Computed values

the surface reaction CH₃CH₂CH₂C_ads → CH₃CH₂CHC_ads + H_ads on single-crystal Ru(10-15) was studied in r2SCAN+rVV10//rev-vdW-DF2 (remark: the same calculation in rev-vdW-DF2 missed its lab check), where its activation barrier relative to the adsorbed reactant equals 0.43 eV. Within r2SCAN+rVV10//rev-vdW-DF2, the reaction CH3NH2* → CH3* + NH2* on Si-terminated ZrSi2(021) (axes c < a < b) (remark: the same calculation in rev-vdW-DF2 missed its lab check) is found to have an activation barrier relative to the adsorbed reactant of 1.35 eV and an ETS − E(gas-phase reactant) of 0.22 eV. Within optB88-vdW//rev-vdW-DF2, HN(CH₃)₂* decomposition to N(CH₃)₂* + H* on the Si termination of C49-TiSi₂(021) in the a < c < b cell setting (remark: the same calculation in rev-vdW-DF2 missed its lab check) is found to have an activation barrier relative to the adsorbed reactant of 0.98 eV and an ETS − E(gas-phase reactant) of -0.17 eV. dissociation of adsorbed AlH(CH₃)₂Cl into AlH(CH₃)₂* and Cl* on Al-terminated θ-CuAl₂(001) was studied in optB88-vdW//rev-vdW-DF2 (remark: the same calculation in rev-vdW-DF2 missed its lab check; an adsorbate has partly split), where its activation barrier relative to the adsorbed reactant equals 0.27 eV. Within rev-vdW-DF2, the reaction Al(N(CH3)2)Cl2* → Al(N(CH3)2)Cl* + Cl* on Al-terminated RuAl(100) (remark: this method missed its lab check) is found to have an activation barrier relative to the adsorbed reactant of 0.57 eV and an ETS − E(gas-phase reactant) of -2.33 eV. Al(N(CH₃)₂)(CH₃O)* → Al(N(CH₃)₂)* + CH₃O* on the Al-terminated Al₃Ta(110) surface was studied in r2SCAN+rVV10//rev-vdW-DF2 (remark: the same calculation in rev-vdW-DF2 missed its lab check), where its activation barrier relative to the adsorbed reactant equals 0.73 eV. Within r2SCAN+rVV10//rev-vdW-DF2, the reaction Ta(CH3O)2(NH3)* → Ta(CH3O)2* + NH3* on N-terminated ε-TaN(10-11) (remark: the same calculation in rev-vdW-DF2 missed its lab check; the barrier may be too low, as DFT didn't follow the whole path) is found to have an activation barrier relative to the adsorbed reactant of 0.45 eV. Within r2SCAN+rVV10//rev-vdW-DF2, the surface reaction BH₃_ads → BH₂_ads + H_ads on single-crystal Mo(321) (remark: the same calculation in rev-vdW-DF2 missed its lab check) is found to have an activation barrier relative to the adsorbed reactant of 0.03 eV and an ETS − E(gas-phase reactant) of -3.09 eV. the fragmentation of surface-bound SiI₃N(C(CH₃)(NCH(CH₃)₂))(CH(CH₃)₂) into the adsorbates N,N'-diisopropylacetamidinate and SiI₃ on the nickel/silicon-terminated (111) face of NiSi (iPr-amd: N,N'-diisopropylacetamidinate) was studied in optB88-vdW//rev-vdW-DF2 (remark: the same calculation in rev-vdW-DF2 missed its lab check; a lower, chelated state may have been missed; only an estimate, as no saddle converged; the top lies below the separated reactants or products), where its activation barrier relative to the adsorbed reactant equals -0.06 eV. RhCl(CO)₂* → Rh(CO)₂* + Cl* on Rh(111) precovered with 9.9 O/nm² (1.01 nm² cell) was studied in rev-vdW-DF2 (remark: this method missed its lab check on clean surfaces' barriers; the layer rearranges into a higher form than its reference, and a lower one may exist; the search may have missed a lower arrangement of the layer), where its activation barrier relative to the adsorbed reactant equals 0.69 eV, its Ea of the reverse step, with the products adsorbed apart as the reference equals 0.15 eV, its ETS − E(gas-phase reactant) equals -1.26 eV and its ΔEa,app (covered − clean), with gas-phase reference states equals 2.08 eV. Within optB88-vdW//rev-vdW-DF2, CHOH* → HCO* + H* on Al/Ir-terminated IrAl(110) (remark: the same calculation in rev-vdW-DF2 missed its lab check) is found to have an activation barrier relative to the adsorbed reactant of 0.38 eV. the reaction CCHCHCCCO* → CCHCHCC* + CO* on Ir(211) was studied in optB88-vdW//rev-vdW-DF2 (remark: the same calculation in rev-vdW-DF2 missed its lab check), where its activation barrier relative to the adsorbed reactant equals 0.14 eV. Within rev-vdW-DF2, the reaction Ti(CH3)(Cp)* → Ti(Cp)* + CH3* on Al-terminated Al3Ti(110) (remark: this method missed its lab check) is found to have an activation barrier relative to the adsorbed reactant of 0.30 eV. Within rev-vdW-DF2, the elementary step CNH* → NH* + C* on TiN(100) with mixed N/Ti termination (remark: this method missed its lab check) is found to have an activation barrier relative to the adsorbed reactant of 1.56 eV. the reaction HMe-amd* → Me-amd* + H* on Al/Rh-terminated RhAl(110) (HMe-amd: N,N'-dimethylacetamidine, Me-amd: N,N'-dimethylacetamidinate) was studied in rev-vdW-DF2 (remark: this method missed its lab check), where its activation barrier relative to the adsorbed reactant equals 0.43 eV and its ETS − E(gas-phase reactant) equals -0.96 eV. the reaction SiBr3I* → SiBr2I* + Br* on Si-terminated NbSi2(10-12) was studied in RPBE//rev-vdW-DF2 (remark: only an estimate, as no saddle converged; the reactant is unbound in this method, so this means little), where its activation barrier relative to the adsorbed reactant equals 0.50 eV. the transfer of one hydrogen atom from adsorbed MoO(NH₂)Cl₃ to the Mo/N-terminated β-Mo₂N(001) surface to leave adsorbed MoO(NH)Cl₃ was studied in r2SCAN+rVV10//rev-vdW-DF2 (remark: the same calculation in rev-vdW-DF2 missed its lab check), where its activation barrier relative to the adsorbed reactant equals 1.68 eV. loss of one Cl atom from adsorbed SiCl₃N(CH₃)₂ to the surface, forming SiCl₂N(CH₃)₂* and Cl*, on Si-terminated TaSi₂(10-12) was studied in optB88-vdW//rev-vdW-DF2 (remark: the same calculation in rev-vdW-DF2 missed its lab check), where its activation barrier relative to the adsorbed reactant equals 0.69 eV and its ETS − E(gas-phase reactant) equals -0.16 eV. Within optB88-vdW//rev-vdW-DF2, decomposition of adsorbed CH₃C(C)CH to adsorbed CH₃CC and adsorbed CH on Al/Co-terminated CoAl(110) (remark: the same calculation in rev-vdW-DF2 missed its lab check) is found to have an activation barrier relative to the adsorbed reactant of 0.72 eV. CNC(CH₂)NC* → CH₂CNC* + CN* on Co(0001) was studied in r2SCAN+rVV10//rev-vdW-DF2 (remark: the same calculation in rev-vdW-DF2 missed its lab check), where its activation barrier relative to the adsorbed reactant equals 1.30 eV. Within RPBE//rev-vdW-DF2, the decomposition of surface-bound Al(N(CH₃)₂)Br to adsorbed Al(N(CH₃)₂) and an adsorbed bromine atom on the aluminum-terminated (110) face of γ-TiAl (remark: the top lies below the separated reactants or products) is found to have an activation barrier relative to the adsorbed reactant of 0.75 eV. Within RPBE//rev-vdW-DF2, N(CH₃)₂* → CH₃NCH₂* + H* on Hf/N-terminated HfN(100) (remark: the program warned about an electronic state; the barrier may be too low, as DFT didn't follow the whole path) is found to have an activation barrier relative to the adsorbed reactant of 0.99 eV. the reaction CH2CHCH* → CHCHCH* + H* on Ni-terminated δ-Ni2Si(100) (axes b < a < c) was studied in optB88-vdW//rev-vdW-DF2 (remark: the same calculation in rev-vdW-DF2 missed its lab check), where its activation barrier relative to the adsorbed reactant equals 0.60 eV. the reaction SiHCH3* → SiCH3* + H* on Si-terminated NiSi2(111) was studied in RPBE//rev-vdW-DF2, where its activation barrier relative to the adsorbed reactant equals 0.37 eV. Within r2SCAN+rVV10//rev-vdW-DF2, the decomposition of SiCl₂CH₃* to CH₃* + SiCl₂* on the Si-terminated (10-11) facet of hexagonal-phase MoSi₂ (remark: the same calculation in rev-vdW-DF2 missed its lab check) is found to have an activation barrier relative to the adsorbed reactant of 0.65 eV. the reaction Ir(C2H4)2(Cp)* → Ir(cyclo[CCHCHCHCH])(C2H4)2* + H* on Si-terminated IrSi(011) (axes b < a < c) was studied in optB88-vdW//rev-vdW-DF2 (remark: the same calculation in rev-vdW-DF2 missed its lab check; an adsorbed state has a lower form, perhaps behind a barrier), where its activation barrier relative to the adsorbed reactant equals 0.67 eV. Within r2SCAN+rVV10//rev-vdW-DF2, surface scission of the Al–CH₃CH(CH₂)CH₃ bond, Al(CH₃CH(CH₂)CH₃)* → Al* + CH₃CH(CH₂)CH₃*, on NiAl(110) with mixed Al/Ni termination (remark: the same calculation in rev-vdW-DF2 missed its lab check; the saddle has no imaginary mode on a rigid slab) is found to have an activation barrier relative to the adsorbed reactant of 1.65 eV. Within RPBE//rev-vdW-DF2, SiH₃SiH(ads) → SiH₃(ads) + SiH(ads) on PtSi(011) with Si termination, axes b < a < c is found to have an activation barrier relative to the adsorbed reactant of 0.35 eV. Within rev-vdW-DF2, the surface reaction SiH₂Cl₂(ads) → SiHCl₂(ads) + H(ads) on CoSi(100) (Co/Si termination, Co precoverage 20.5 nm⁻²) (1.17 nm² cell) (remark: this method missed its lab check on clean surfaces' barriers; it may split as it lands; the saddle is mainly another motion than the bond's breaking; further bonds break past the saddle) is found to have an activation barrier relative to the adsorbed reactant of 0.09 eV. the reaction CH3CH2CH3* → CH3CH2CH2* + H* on Al/Sc-terminated Al3Sc(111) was studied in rev-vdW-DF2 (remark: this method missed its lab check), where its activation barrier relative to the adsorbed reactant equals 1.34 eV and its ETS − E(gas-phase reactant) equals 0.95 eV.